Computed values

According to optB88-vdW, L21 ScPd2In has a ΔHf of -0.85 eV atom⁻¹.
At the GGA-PBEsol level, trigonal Co2Zn2Ge (space group P-3m1) shows a ΔHf of -0.11 eV atom⁻¹.
According to HSE, triclinic Zn2Pb2BiAsSb2 (space group P1) has a ΔHf of 0.00 eV atom⁻¹.
At the DFT-LDA level, tetragonal TiCoPtAl (space group I-4m2) (remark: doubtful: it includes the strain energy of another functional's geometry) shows a ΔHf of -0.80 eV atom⁻¹.
According to BLYP, monoclinic Ca3NF3 (space group P2_1/m) (remark: doubtful: it includes the strain energy of another functional's geometry) has a ΔHf of -3.00 eV atom⁻¹.
According to PET-OMat-S (machine-learned potential), tetragonal LaSc2Ga2 (space group I4/mmm) has a ΔHf of -0.49 eV atom⁻¹.
According to r²SCAN, rhombohedral In2Sb2S3Se3 (space group R3m) (remark: doubtful: it includes the strain energy of another functional's geometry) has a ΔHf of -0.46 eV atom⁻¹.
According to DFT-LDA, Pb4CGe3 (space group P-4m2) (remark: doubtful: it includes the strain energy of another functional's geometry) has a ΔHf of 0.68 eV atom⁻¹.
At the vdW-DF-C09 level, hexagonal RbY2TlTe4 (space group P-6m2) (remark: doubtful: it includes the strain energy of another functional's geometry) shows a ΔHf of -1.29 eV atom⁻¹.
According to r²SCAN-L, monoclinic Si4Ge3Sn (space group Pm) has a ΔHf of 0.08 eV atom⁻¹.
According to PET-OMAD-S (machine-learned potential), rhombohedral In4Ga3N2As5 (space group R3m) has a ΔHf of 0.08 eV atom⁻¹.
According to GGA-PBEsol, monoclinic Sr2MgTeO6 (space group C2/m) has a ΔHf of -2.39 eV atom⁻¹.
According to GGA-PBEsol, Nb3C2 (space group R-3c) has a ΔHf of -0.61 eV atom⁻¹.
According to AM05, tetragonal Co4GeSi (space group P4/mmm) has a ΔHf of -0.09 eV atom⁻¹.
At the r²SCAN level, Au8SF6 (space group R-3) shows a ΔHf of -0.53 eV atom⁻¹.
According to PET-MAD-S 1.6 (machine-learned potential), trigonal Au5Cu (space group P-3m1) has a ΔHf of 0.00 eV atom⁻¹.